First-principles data

Al2Se2Te [I4_1md, No. 109] / DFT-PBEsol / elastic constant C33: 40.13 GPa / elastic constant C44: 18.35 GPa / Poisson's ratio (Hill average): 0.216 / longitudinal speed of sound in a polycrystal: 3.382 km/s / transverse speed of sound in a polycrystal: 2.035 km/s / elastic Debye temperature: 220.8 K
tristrontium diarsenide (Sr3As2) [P-3m1, No. 164] / N12 / elastic constant C33: 33.92 GPa / elastic constant C44: 27.91 GPa / Poisson's ratio (Hill average): 0.288 / longitudinal speed of sound in a polycrystal: 3.621 km/s / transverse speed of sound in a polycrystal: 1.975 km/s / elastic Debye temperature: 207.4 K
Ba4LiZn [P4/mmm, No. 123] / DFT-PBEsol / elastic constant C33: 17.88 GPa / elastic constant C44: 10.17 GPa / Poisson's ratio (Hill average): 0.197 / longitudinal speed of sound in a polycrystal: 2.464 km/s / transverse speed of sound in a polycrystal: 1.514 km/s / elastic Debye temperature: 142.4 K
YNi2Zn [P63/mmc] / DFT-PBEsol / elastic constant C33: 123.4 GPa / elastic constant C44: 38.69 GPa / Poisson's ratio (Hill average): 0.309 / longitudinal speed of sound in a polycrystal: 4.679 km/s / transverse speed of sound in a polycrystal: 2.461 km/s / elastic Debye temperature: 326.7 K
FeMn4 [I4/m, No. 87] / DFT-PBEsol (remark: not the ground state; doubtful) / elastic constant C33: 441.4 GPa / elastic constant C44: 203.6 GPa / Poisson's ratio (Hill average): 0.291 / longitudinal speed of sound in a polycrystal: 7.598 km/s / transverse speed of sound in a polycrystal: 4.127 km/s / elastic Debye temperature: 631.0 K
HfPt4 [I4/m, No. 87] / DFT-PBEsol / elastic constant C33: 328.5 GPa / elastic constant C44: 104.0 GPa / Poisson's ratio (Hill average): 0.354 / longitudinal speed of sound in a polycrystal: 4.232 km/s / transverse speed of sound in a polycrystal: 2.013 km/s / elastic Debye temperature: 268.5 K
Zr2Nb2VN5 [P3m1, No. 156] / DFT-PBEsol / elastic constant C33: 751.4 GPa / elastic constant C44: 154.9 GPa / Poisson's ratio (Hill average): 0.243 / longitudinal speed of sound in a polycrystal: 8.374 km/s / transverse speed of sound in a polycrystal: 4.879 km/s / elastic Debye temperature: 730.6 K
ScRhGa5 [P4/mmm, No. 123] / DFT-PBEsol / elastic constant C33: 177.9 GPa / elastic constant C44: 49.04 GPa / Poisson's ratio (Hill average): 0.306 / longitudinal speed of sound in a polycrystal: 4.818 km/s / transverse speed of sound in a polycrystal: 2.546 km/s / elastic Debye temperature: 332.6 K
Hf2ZrS3Te3 [P3m1, No. 156] / rVV10 / elastic constant C33: 42.87 GPa / elastic constant C44: 10.31 GPa / Poisson's ratio (Hill average): 0.245
Mg3Pd3In [R-3m, No. 166] / DFT-PBEsol / elastic constant C33: 139.1 GPa / elastic constant C44: 23.70 GPa / Poisson's ratio (Hill average): 0.363 / longitudinal speed of sound in a polycrystal: 4.424 km/s / transverse speed of sound in a polycrystal: 2.050 km/s / elastic Debye temperature: 262.7 K
Ta3Nb3CN2 [P3m1, No. 156] / DFT-PBEsol / elastic constant C33: 456.9 GPa / elastic constant C44: 120.7 GPa / Poisson's ratio (Hill average): 0.285 / longitudinal speed of sound in a polycrystal: 6.098 km/s / transverse speed of sound in a polycrystal: 3.341 km/s / elastic Debye temperature: 466.3 K
ordered Ta0.5Nb0.5Ru2Co [I4/mmm, No. 139] / DFT-PBEsol / elastic constant C33: 395.6 GPa / elastic constant C44: 190.1 GPa / Poisson's ratio (Hill average): 0.296 / longitudinal speed of sound in a polycrystal: 6.180 km/s / transverse speed of sound in a polycrystal: 3.325 km/s / elastic Debye temperature: 465.0 K
MoPt6Zn [P4/mmm, No. 123] / DFT-HSE06 / elastic constant C33: 340.8 GPa / elastic constant C44: 121.7 GPa / Poisson's ratio (Hill average): 0.330 / longitudinal speed of sound in a polycrystal: 4.568 km/s / transverse speed of sound in a polycrystal: 2.299 km/s / elastic Debye temperature: 312.0 K
Ni2Ga2Sn [P-3m1, No. 164] / DFT-HSE06 / elastic constant C33: 245.8 GPa / elastic constant C44: 49.84 GPa / Poisson's ratio (Hill average): 0.324 / longitudinal speed of sound in a polycrystal: 4.814 km/s / transverse speed of sound in a polycrystal: 2.455 km/s / elastic Debye temperature: 330.8 K
HfTa2S5Se [P3m1, No. 156] / rVV10 / elastic constant C33: 50.28 GPa / elastic constant C44: 13.22 GPa / Poisson's ratio (Hill average): 0.237
Zr4SiC2P [P-6m2, No. 187] / DFT-PBEsol / elastic constant C33: 307.8 GPa / elastic constant C44: 139.9 GPa / Poisson's ratio (Hill average): 0.234 / longitudinal speed of sound in a polycrystal: 7.302 km/s / transverse speed of sound in a polycrystal: 4.301 km/s / elastic Debye temperature: 568.0 K
AlZrCN [R3m, No. 160] / DFT-PBEsol / elastic constant C33: 448.5 GPa / elastic constant C44: 75.32 GPa / Poisson's ratio (Hill average): 0.302 / longitudinal speed of sound in a polycrystal: 8.083 km/s / transverse speed of sound in a polycrystal: 4.303 km/s / elastic Debye temperature: 646.9 K
Zr2PtPdAl2 [P-6m2, No. 187] / DFT-PBEsol / elastic constant C33: 165.4 GPa / elastic constant C44: 35.37 GPa / Drude plasma energy (mean over directions): 5.086 eV / Drude plasma energy (in the basal plane): 3.336 eV / Drude plasma energy (along c): 7.440 eV / resistivity times mean free path, ρλ (mean over directions): 10.72 10⁻¹⁶ Ω m²
BaAgBr6 [R-3m, No. 166] / DFT-PBEsol / elastic constant C33: 54.27 GPa / elastic constant C44: 18.89 GPa / Poisson's ratio (Hill average): 0.328 / longitudinal speed of sound in a polycrystal: 2.550 km/s / transverse speed of sound in a polycrystal: 1.291 km/s / elastic Debye temperature: 138.2 K
NaCaYF6 [P3] / HISS / elastic constant C33: 161.6 GPa / elastic constant C44: 51.50 GPa / Poisson's ratio (Hill average): 0.264 / longitudinal speed of sound in a polycrystal: 6.135 km/s / transverse speed of sound in a polycrystal: 3.476 km/s / elastic Debye temperature: 500.3 K
V2Ru [P-3m1, No. 164] / DFT-PBEsol / elastic constant C33: 386.3 GPa / elastic constant C44: 139.2 GPa / Poisson's ratio (Hill average): 0.305 / longitudinal speed of sound in a polycrystal: 6.893 km/s / transverse speed of sound in a polycrystal: 3.654 km/s / elastic Debye temperature: 517.6 K
phosphorus(III) chloride (PCl3) [P6_3, No. 173] / DFT (LDA) / elastic constant C33: 14.77 GPa / elastic constant C44: 8.38 GPa / Poisson's ratio (Hill average): 0.293
LaAuSTe [R-3m, No. 166] / rVV10 / elastic constant C33: 43.24 GPa / elastic constant C44: 6.14 GPa / Poisson's ratio (Hill average): 0.398
ordered K1.5Na0.5S [P-4m2, No. 115] / DFT-PBEsol / elastic constant C33: 39.27 GPa / elastic constant C44: 5.93 GPa / Poisson's ratio (Hill average): 0.324 / longitudinal speed of sound in a polycrystal: 4.248 km/s / transverse speed of sound in a polycrystal: 2.167 km/s / elastic Debye temperature: 231.0 K
ordered HfTiGe0.5Si0.5 [P4mm, No. 99] / DFT-PBEsol / elastic constant C33: 306.5 GPa / elastic constant C44: 91.93 GPa / Poisson's ratio (Hill average): 0.287
Lu2AuCuGe2 [P3m1] / DFT-PBEsol / elastic constant C33: 154.8 GPa / elastic constant C44: 72.57 GPa / Drude plasma energy (mean over directions): 1.953 eV / Drude plasma energy (in the basal plane): 2.223 eV / resistivity times mean free path, ρλ (mean over directions): 66.78 10⁻¹⁶ Ω m² / resistivity times mean free path, ρλ (in the basal plane): 53.46 10⁻¹⁶ Ω m²
NbAuAl [P6_3/mmc, No. 194] / DFT-PBEsol / elastic constant C33: 239.6 GPa / elastic constant C44: 82.05 GPa / Drude plasma energy (mean over directions): 3.259 eV / Drude plasma energy (in the basal plane): 3.024 eV / Drude plasma energy (along c): 3.686 eV / resistivity times mean free path, ρλ (mean over directions): 15.54 10⁻¹⁶ Ω m²
IrCu5 [R32, No. 155] / DFT-PBEsol / elastic constant C33: 328.4 GPa / elastic constant C44: 48.35 GPa / Drude plasma energy (mean over directions): 4.066 eV / Drude plasma energy (in the basal plane): 4.280 eV / Drude plasma energy (along c): 3.602 eV / resistivity times mean free path, ρλ (mean over directions): 13.26 10⁻¹⁶ Ω m²
Ir3Se8 [R-3] / DFT-PBEsol / elastic constant C33: 152.9 GPa / elastic constant C44: 81.34 GPa / Poisson's ratio (Hill average): 0.222 / longitudinal speed of sound in a polycrystal: 4.335 km/s / transverse speed of sound in a polycrystal: 2.591 km/s / elastic Debye temperature: 318.8 K
KO3At [R3c, No. 161] / DFT-PBEsol / elastic constant C33: 81.90 GPa / elastic constant C44: 21.15 GPa / Poisson's ratio (Hill average): 0.321 / longitudinal speed of sound in a polycrystal: 3.509 km/s / transverse speed of sound in a polycrystal: 1.800 km/s / elastic Debye temperature: 237.5 K
Ti2PtSi2 [P4/mbm, No. 127] / DFT-PBEsol / elastic constant C33: 226.4 GPa / elastic constant C44: 125.0 GPa / Poisson's ratio (Hill average): 0.258 / longitudinal speed of sound in a polycrystal: 6.372 km/s / transverse speed of sound in a polycrystal: 3.639 km/s / elastic Debye temperature: 493.9 K
ZrNbAl [P6_3/mmc, No. 194] / DFT-PBEsol / elastic constant C33: 318.8 GPa / elastic constant C44: 55.37 GPa / Poisson's ratio (Hill average): 0.288 / longitudinal speed of sound in a polycrystal: 5.979 km/s / transverse speed of sound in a polycrystal: 3.262 km/s / elastic Debye temperature: 411.1 K